Calculated properties

Compound; Case; Functional; Remark; Net spin on all the C atoms [electrons]; Net spin on all the O atoms [electrons]; Net spin on all the Si atoms [electrons]
4H-SiC; Si vacancy defect neighboring an O dopant on a C site, 4H phase, S = 3/2 center at the C h site and Si k site, net charge +1 e, local symmetry close to Cs; DD-PBE0 on HSE06 geometries; "a state with opposed spins is lower; not HSE06's ground state"; 2.78; 0.02; 0.20